| Formula | Symmetry | Case | Functional | Result |
|---|---|---|---|---|
| Hf$_{5}$Si$_{3}$ | P$\bar{3}$1m | Pd$_{Hf}$ defect (15-fold site), sublattice concentration 1/30 | r2SCAN+SOC | density of states within about 0.4 eV of the Fermi level 0.481 states/eV per atom |
| ScCuGa$_{2}$ | P4/mmm | Nb$_{Sc}$ defect, sublattice concentration 1/8 | r2SCAN+SOC | density of states within about 0.4 eV of the Fermi level 0.431 states/eV per atom |
| InAlP2 | Pmm2 | neutral P vacancy (site 3 of 6), 24-atom cell | DFT-r2SCAN | mean outward shift of the defect site's first shell of neighbours -0.139 Å; largest shift of a host atom 0.668 Å |
| Ca2SnTe3 | Immm | (010) surface, 9.5 Å film | DFT-r2SCAN | surface energy 0.33 J/m2 |
| Sc$_{5}$PSe$_{4}$ | I4/m | Cl$_{Se}$ defect, sublattice concentration 1/12 | DFT-PBEsol | density of states within about 0.4 eV of the Fermi level 0.513 states/eV per atom |
| (100) SrFeB surface | P4/nmm | 7.4 Å thick | PBEsol+DMFT | largest lasting moment of a d shell in the paramagnet 0.529 μB; largest instantaneous moment of a d shell 1.780 μB; mass enhancement of the quasiparticles 1.487 |
| ZnIn$_{2}$TiO$_{6}$ | R3 | Cl$_{O}$ defect (3-fold site), sublattice concentration 1/24 | DFT-r2SCAN | lattice constant a 5.390 Å; lattice constant c 14.75 Å; mean distance from the doped site to its nearest neighbour 2.434 Å; change in volume per atom 6.818 % |
| CrIr$_{5}$ | Cmmm | - | MACE-MPA-0 (machine-learned potential) | lowest optical phonon at the zone centre (negative if imaginary) 98.94 cm⁻¹ |